First-principles data

amorphous InGaZnO4 with 6.9 OH per nm², gain peak (mostly the O-H stretch of weakly hydrogen-bonded OH bonded to Ga and In) in the infrared difference spectrum (after less before, reacting groups only, field normal to the surface, 20 cm-1 line width) of the step O-H* + Si(OEt)4 → O-Si(OEt)3* + EtOH, 1.2 nm² cell by r2SCAN+rVV10 (remark: not checked against measurements; one small patch, and a learned potential made the glass; the product may have lower forms) => IR intensity gained per cell (single-line equivalent at equal height) 24 km/mol
β-Si3N4(0001) with surface densities of 6.0 nm⁻² for NH2 and 6.0 nm⁻² for NH, gain peak (mostly the antisymmetric C-H stretch of CH2 bonded to two C) in the infrared difference spectrum (after less before, reacting groups only, field normal to the surface, 20 cm-1 line width) of the step Ru(chd)(CO)3 → Ru(chd)(CO)2* + CO (chd = 1,3-cyclohexadiene), 1.5 nm² cell by r2SCAN+rVV10 (remark: not checked against measurements; the product may have lower forms) => IR intensity gained per cell (single-line equivalent at equal height) 13 km/mol
α-quartz SiO2(0001) surface with 9.7 geminal silanols/nm², gain peak (mostly the antisymmetric deformation of CH3 bonded to Si) in the infrared difference spectrum (after less before, reacting groups only, field normal to the surface, 20 cm-1 line width) of the step O-H* + SiMe3(NMe2) → O-SiMe3* + HNMe2, 1.4 nm² cell by r2SCAN+rVV10 (remark: not checked against measurements; the product may have lower forms) => IR intensity gained per cell (single-line equivalent at equal height) 7.2 km/mol
hydroxylated monoclinic ZrO2(001) (bridging OH density 7.5 nm⁻²), gain peak (mostly the symmetric C-H stretch of CH3 bonded to Si) in the infrared difference spectrum (after less before, reacting groups only, field normal to the surface, 20 cm-1 line width) of the step O-H* + SiMe3(NMe2) → O-SiMe3* + HNMe2, 1.1 nm² cell by r2SCAN+rVV10 (remark: not checked against measurements; the product may have lower forms) => IR intensity gained per cell (single-line equivalent at equal height) 1.3 km/mol
H–Si(110) (one Si–H bond per surface Si), gain peak (mostly the umbrella of CH3 bonded to Si) in the infrared difference spectrum (after less before, reacting groups only, field normal to the surface, 20 cm-1 line width) of the step Si-H* + SiMe3(NMe2) → Si-SiMe3* + HNMe2, 1.3 nm² cell by r2SCAN+rVV10 (remark: not checked against measurements; the product may have lower forms) => IR intensity gained per cell (single-line equivalent at equal height) 4.7 km/mol